Hf3Se3S2Te (P1, No. 1) by r2SCANh (remark: doubtful: it includes the strain energy of another functional's geometry) => ΔH_mix relative to Hf3Se5Te (R3) and Hf3S5Te (R3) -0.306 meV atom⁻¹